crystal  case  method  remark  result
hydroxylated α-Al2O3(0001), with 15.3 bridging OH per nm²  band of the symmetric Al-O stretch of OH bonded to two Al and Hf (mixed with the symmetric Hf-O stretch of OH bonded to Hf; one mode per cell) at the reacting site before the step O-H* + O-Hf(OH)3* → (O)2Hf(OH)2* + H2O (earlier: HfCl4 binds at O-H and loses Cl as HCl, then H2O replaces the grafted group's Cl with OH, releasing HCl (three times)), 1.4 nm² cell  rev-vdW-DF2  -  mean length of the stretching bonds 1.890 Å
otherwise H-terminated Si(001)-2×1  band of the rock of GeH2 bonded to two Ge (mixed with the motion of the slab's own bonds; rock of GeH3 bonded to Ge; one mode per cell) at the reacting site after the step Ge2H6(g) → Ge2H5* + H* (at the two atoms of one dimer (bare Si and bare Ge)), A_cell = 2.4 nm²  rev-vdW-DF2  the product may have lower forms; less sure, as it couples to atoms that were held  harmonic wavenumber 301 cm-1
7L-WSe₂ in the AbA/BcB/CaC/AbA/BcB/CaC/AbA stacking configuration  sites labeled bottom to top, uppercase for anions and lowercase for cations  optB86b-vdW  not checked against measurements; sensitive to the choice of valence shells  interlayer binding energy (per interface) 24.87 meV/Å²
Rh(CH₂CHCH₂)₃* + H* → Rh(CH₂CHCH₂)₂* + CH₃CHCH₂* on Rh(211) (11.2 H/nm² precoverage)  lateral cell area: 1.78 nm²  rev-vdW-DF2  this method missed its lab check on clean surfaces' barriers; a lower path, on which other bonds change too, may exist; the barrier may be too low, as DFT didn't follow the whole path  activation barrier from the separately adsorbed reactants 0.58 eV